DFT results

CsBiSSe [R3m, No. 160], biaxially strained by +1.6% in the (0001) plane | HSE06 | calculated E_g^dir: 2.152 eV | reciprocal of the direction-averaged inverse hole effective mass: 0.928 m_e | strain energy: 3.398 meV/atom | half-trace of the in-plane stress tensor (compression negative): 1.032 GPa
SnGe₃Se₃Te [Amm2, No. 38], biaxially strained by +1% in the (100) plane | HSE06 | calculated E_g^dir: 0.663 eV | optical transition energy (median): 2.262 eV | strain energy: 1.275 meV/atom | half-trace of the in-plane stress tensor (compression negative): 0.897 GPa
Cd₅OTe₄ [I-4m2, No. 119], 0.5 GPa | HSE06 | calculated E_g^dir: 1.277 eV
BaCaAg₂As₂ [P-3m1, No. 164], +0.75% [11-20] uniaxial strain | r2SCAN0 | calculated E_g^dir: 1.386 eV